DFT results

Calculations on a surface In atom (bonded to 5 O, and to F of the adsorbate; 1.2 Å below the adsorbate-free surface's top heavy atom; one of 4 alike) beside reacted MoF6 (split into F5MoO (with O from the slab, on In) and F (on In)) on clean bixbyite In₂O₃(111) surface (surface concentration Γ = 0.56 nm⁻²) with HSE06 ΔSCF on r2SCAN+rVV10 geometries (remark: its lab check passed, but had no case like this; other products may be lower) yield a core-level In 3d5/2 binding-energy shift (relative to the substrate's own line) of 0.21 eV.